{"compound": "titanite-type CaGe2O5", "space_group": "No. 15", "system": "(100) biaxial strain, ε = -1.2%", "method": "rigid-ion Morse (force field)", "strain energy per atom [meV atom⁻¹]": 3.538, "mean in-plane stress σ_∥ (positive = tensile) [GPa]": -4.092}